clean (100) surface of MgO, one impact of a neutral 15 eV Ar atom, at normal incidence, trajectory 1.09 Å from an outermost O and 1.11 Å from an outermost Mg, 0 K substrate, depths referenced to the uppermost host atom, positive downward, negative above it / r²SCAN molecular dynamics (remark: one trajectory, not a mean) / r(projectile–nearest atom) at t = 1.3 fs 4.04 Å / r(projectile–nearest atom) at t = 8.9 fs 3.42 Å / r(projectile–nearest atom) at t = 16.6 fs 2.81 Å / r(projectile–nearest atom) at t = 24.3 fs 2.26 Å / r(projectile–nearest atom) at t = 33.2 fs 1.81 Å / r(projectile–nearest atom) at t = 35.5 fs 1.78 Å